DFT results

TiSn3S3Se5 (P3m1)
functional: optB88-vdW
remark: doubtful
mean electron mass: 0.62 m_e

MgZn5S5Se (P3m1)
functional: PBEsol+D3
mean electron mass: 0.16 m_e

TlZnF3 (Pm-3m)
functional: PBEsol
mean electron mass: 0.52 m_e

Zn₂CdBe₃S₆ (#156)
functional: PBEsol
mean electron mass: 0.35 m_e

Zn₂Cd₂MgSe₅ (#160)
functional: r2SCAN
mean electron mass: 0.13 m_e

ordered GaP₀.₈As₀.₂ (#44)
functional: r2SCAN
remark: doubtful
mean electron mass: 0.34 m_e

TaRb₂FrO₄ (#121)
functional: MS1
mean electron mass: 0.47 m_e

CsNbO3 (P4mm)
functional: AM05
remark: doubtful
mean electron mass: 0.48 m_e

InLuRb₂I₆ (#225)
functional: r²SCAN+D4
mean electron mass: 0.36 m_e

In₂BP₃ (#119)
functional: r2SCAN
remark: doubtful
mean electron mass: 0.26 m_e

Co₄Nb₃TaSi₄ (#215)
functional: GAM
mean electron mass: 0.23 m_e

Cs2PdF3Cl (Amm2)
functional: HISS
remark: doubtful
mean electron mass: 2.31 m_e

Al₃YSc₂N₆ (#156)
functional: r2SCAN
mean electron mass: 0.41 m_e

NbScSr₂O₆ (#225)
functional: LDA
mean electron mass: 0.57 m_e

MgSrBa₂S₄ (#65)
functional: mTASK
remark: doubtful
mean electron mass: 0.47 m_e

Lu₂S₂Se (#71)
functional: optB88-vdW
mean electron mass: 0.38 m_e